Computed values

PBEsol predicts that the (010) face of monoclinic AuGaS2 in Cc (4.2 Å film) has an electron affinity of 3.98 eV.

PBEsol predicts that the (100) surface of BeCdSe2 in Pna21 (13.5 Å film) has an electron affinity of 3.91 eV.

LDA gives the (11-20) surface of NaBeP in P-6m2 (3.7 Å film) an electron affinity of 2.39 eV.

PBEsol gives the (010) face of M-fergusonite lutetium niobate (10.8 Å film) an electron affinity of 3.83 eV.

r²SCAN predicts that Se incorporated on the O sublattice in a sheet of Ge2O3 (1 in 18) (remark: doubtful) has an electron affinity of 2.46 eV.

optB88-vdW predicts that the (100) surface of Cd3Zn2Se2Te3 in Imm2 (8.7 Å film) has an electron affinity of 4.02 eV.

PBEsol predicts that the (100) face of tetragonal BaGaSbF in P4/nmm (9.6 Å film) has an electron affinity of 3.21 eV.

PBEsol gives a (001)-oriented film of CaMgS2 (about 8 Å thick (on the ordered crystal's own axes), with Mn for the outermost Mg) an electron affinity of 3.24 eV.